First-principles data

r²SCAN+rVV10 predicts that WMoTeS₃ in P3m1 has a mean net atomic charge of W from Bader analysis of 1.48 e, a mean net atomic charge of Mo from Bader analysis of 0.95 e, a mean net atomic charge of Te from Bader analysis of -0.26 e and a mean net atomic charge of S from Bader analysis of -0.73 e.